- TcCl3 (space group R-3m), Ru substituting for Tc, 1 in 6: rVV10 substitution energy 1.02 eV
- Pa3P4 (space group I-43d), Cl substituting for P, 1 in 16: r²SCAN substitution energy 0.11 eV
- W2InLiO8 (space group C2/c), zinc on the lithium site (ZnLi), 1/4 substitution: PBEsol substitution energy 2.56 eV
- Ag3PdLa4 (space group P4/mmm), lithium on the silver site (LiAg) (14-fold site), 1/12 substitution: PBEsol substitution energy 0.57 eV